Computed values

Within RPBE//rev-vdW-DF2, the reaction HCl* → Cl* + H* on Ni-terminated δ-Ni2Si(100) (axes b < a < c) precovered with 5.7 Cl per nm² (surface cell area 1.05 nm²) (remark: any barrier to entering the layer is left out) is found to have an E_a,app (from the gas-phase reactant) of 0.13 eV.